Simulation summary

Crystal, Space group, System, Theory, Result
orthorhombic Ru4Co2PdNi, Amm2, with the lattice vectors of Fe4Co2PdNi, DFT-PBEsol, average nearest-neighbor distance 2.463 Å; average of the 12 shortest interatomic distances from the Ru site 2.543 Å
cubic TiOsFeAl, F-43m, "(001) in-plane biaxial strain of +3.6%, no out-of-plane cell relaxation", DFT-PBEsol, average nearest-neighbor distance 2.634 Å; shortest Os–neighbor distance in the first coordination shell 2.634 Å; maximum distance from Os to its first-shell neighbors 2.634 Å
tetragonal MoNi2Cu, I4/mmm, with the lattice vectors of MoPd2Cu, DFT (r2SCAN), average nearest-neighbor distance 2.684 Å; average of the 12 shortest interatomic distances from the Ni site 2.714 Å
4H-Ge, -, "uniaxial strain ∥ [0001]: +3%, transverse dimensions constant", DFT (r2SCAN), average nearest-neighbor distance 2.470 Å; shortest Ge–neighbor distance in the first coordination shell 2.470 Å; maximum distance from Ge to its first-shell neighbors 2.527 Å
hexagonal Mn2CoN, P-6m2, with the lattice vectors of Mn2IrN, DFT (r2SCAN), average nearest-neighbor distance 2.138 Å; average of the 12 shortest interatomic distances from the Co site 2.581 Å
cubic Fr2TeCl6, Fm-3m, "(110) in-plane biaxial strain of +2.4%, no out-of-plane cell relaxation", hybrid DFT (HSE06), average nearest-neighbor distance 2.834 Å; shortest Te–neighbor distance in the first coordination shell 2.542 Å; maximum distance from Te to its first-shell neighbors 2.545 Å
hexagonal PrPtPdAl, P63mc, with the lattice vectors of PrPtPdIn, DFT-PBEsol, average nearest-neighbor distance 2.772 Å; average of the 6 shortest interatomic distances from the Al site 2.731 Å
tetragonal Ba2CoCuN, P4/mmm, with the lattice vectors of Ba2CoAuN, DFT (r2SCAN), average nearest-neighbor distance 2.532 Å; average of the 10 shortest interatomic distances from the Cu site 3.407 Å
cubic Mg2Sc6O, Fm-3m, "(110) in-plane biaxial strain of -4.5%, no out-of-plane cell relaxation", DFT (r2SCAN), average nearest-neighbor distance 2.379 Å; shortest Mg–neighbor distance in the first coordination shell 3.071 Å; maximum distance from Mg to its first-shell neighbors 3.216 Å
cubic V3Si, -, "uniaxial strain ∥ [110]: +1%, transverse dimensions constant", DFT (r2SCAN), average nearest-neighbor distance 2.411 Å; shortest Si–neighbor distance in the first coordination shell 2.623 Å; maximum distance from Si to its first-shell neighbors 2.628 Å
tetragonal CsRbCd2Bi2, P4mm, with the lattice vectors of CsRbMg2Bi2, DFT-PBEsol, average nearest-neighbor distance 3.261 Å; average of the 4 shortest interatomic distances from the Cd site 3.032 Å
orthorhombic Mg4Ce2PtCu, Amm2, +3.38% shear deformation between [100] and [010], DFT-PBEsol, average nearest-neighbor distance 2.781 Å; shortest Ce–neighbor distance in the first coordination shell 2.896 Å; maximum distance from Ce to its first-shell neighbors 3.451 Å
monoclinic MgSn3PbSe5, Cm, "uniaxial strain ∥ [001]: +1%, transverse dimensions constant", hybrid DFT (HSE06), average nearest-neighbor distance 2.829 Å; shortest Mg–neighbor distance in the first coordination shell 2.742 Å; maximum distance from Mg to its first-shell neighbors 2.892 Å
tetragonal TiNb2WCo2, I4mm, "(001) in-plane biaxial strain of +3%, no out-of-plane cell relaxation", DFT (r2SCAN), average nearest-neighbor distance 2.708 Å; shortest Ti–neighbor distance in the first coordination shell 2.665 Å; maximum distance from Ti to its first-shell neighbors 3.233 Å
hexagonal CaAu2Al, P63/mmc, with the lattice vectors of CaCu2Al, DFT (r2SCAN), average nearest-neighbor distance 2.663 Å; average of the 10 shortest interatomic distances from the Au site 2.856 Å
hexagonal Hf3Pt2NiAl3, P-62m, "uniaxial strain ∥ [0001]: +2.4%, transverse dimensions constant", DFT (r2SCAN), average nearest-neighbor distance 2.642 Å; shortest Hf–neighbor distance in the first coordination shell 2.804 Å; maximum distance from Hf to its first-shell neighbors 3.099 Å
hexagonal HfCuCd, P-62m, with the lattice vectors of HfCuZn, DFT (r2SCAN), average nearest-neighbor distance 2.573 Å; average of the 12 shortest interatomic distances from the Cd site 2.827 Å
rhombohedral In3Al5Sb7As, R3m, with the lattice vectors of Ga3Al5Sb7As, DFT (r2SCAN), average nearest-neighbor distance 2.601 Å; average of the 4 shortest interatomic distances from the In site 2.721 Å
orthorhombic AlNbO4, Cmcm, with the lattice vectors of AlVO4, DFT (r2SCAN), average nearest-neighbor distance 1.832 Å; average of the 4 shortest interatomic distances from the Nb site 1.842 Å
monoclinic ZnCdHg3S2Te3, Pm, "(001) in-plane biaxial strain of +1%, no out-of-plane cell relaxation", DFT (r2SCAN), average nearest-neighbor distance 2.628 Å; shortest S–neighbor distance in the first coordination shell 2.327 Å; maximum distance from S to its first-shell neighbors 2.748 Å
HgZnO2, R-3m, "-2.4% biaxial strain in the (10-10) plane, other dimensions held", hybrid DFT (HSE06), average nearest-neighbor distance 1.977 Å; shortest Hg–neighbor distance in the first coordination shell 1.940 Å; maximum distance from Hg to its first-shell neighbors 1.940 Å
rhombohedral Pb7Se3Te4, R-3m, "uniaxial strain ∥ [0001]: +1.6%, transverse dimensions constant", DFT (r2SCAN), average nearest-neighbor distance 3.179 Å; shortest Se–neighbor distance in the first coordination shell 3.129 Å; maximum distance from Se to its first-shell neighbors 3.132 Å
Ga5Al3Te3Se5, P3m1, +1.2% shear strain between [11-20] and [1-100], r²SCAN+D3(BJ), average nearest-neighbor distance 2.492 Å; shortest Ga–neighbor distance in the first coordination shell 2.414 Å; maximum distance from Ga to its first-shell neighbors 2.612 Å
orthorhombic Na2UO4, Pbam, +1.5% shear deformation between [010] and [100], DFT (r2SCAN), average nearest-neighbor distance 2.117 Å; shortest U–neighbor distance in the first coordination shell 1.915 Å; maximum distance from U to its first-shell neighbors 1.921 Å
tetragonal Mg2GdCu, I4/mmm, with the lattice vectors of Mg2GdAg, DFT-PBEsol, average nearest-neighbor distance 3.027 Å; average of the 8 shortest interatomic distances from the Cu site 3.027 Å
Au3Ni4In2, C2/m, "+2% biaxial strain in the (001) plane, other dimensions held", DFT (r2SCAN), average nearest-neighbor distance 2.660 Å; shortest In–neighbor distance in the first coordination shell 2.636 Å; maximum distance from In to its first-shell neighbors 2.949 Å
rhombohedral Co2FeNiS6, R3, "uniaxial strain ∥ [0001]: +1.5%, transverse dimensions constant", DFT-PBEsol, average nearest-neighbor distance 2.192 Å; shortest Co–neighbor distance in the first coordination shell 2.186 Å; maximum distance from Co to its first-shell neighbors 2.279 Å
brookite (TiO2), -, +1.8% shear deformation between [001] and [100], DFT (r2SCAN), average nearest-neighbor distance 1.889 Å; shortest Ti–neighbor distance in the first coordination shell 1.868 Å; maximum distance from Ti to its first-shell neighbors 2.066 Å
tetragonal CrPt3, I4/mmm, +−+− spin arrangement, DFT-PBEsol, average nearest-neighbor distance 2.717 Å
tetragonal YCu2Sc2Te2O4, I4/mmm, with the lattice vectors of YCu2Bi2Te2O4, r²SCAN+D3(BJ), average nearest-neighbor distance 2.311 Å; average of the 4 shortest interatomic distances from the Sc site 2.078 Å
orthorhombic Fe3Pd2Ni, Imma, "(001) in-plane biaxial strain of +1.6%, no out-of-plane cell relaxation", DFT-PBEsol, average nearest-neighbor distance 2.552 Å; shortest Fe–neighbor distance in the first coordination shell 2.506 Å; maximum distance from Fe to its first-shell neighbors 2.762 Å
tetragonal HfO2, -, "uniaxial strain ∥ [110]: +1.6%, transverse dimensions constant", hybrid DFT (HSE06), average nearest-neighbor distance 2.059 Å; shortest O–neighbor distance in the first coordination shell 2.059 Å; maximum distance from O to its first-shell neighbors 2.612 Å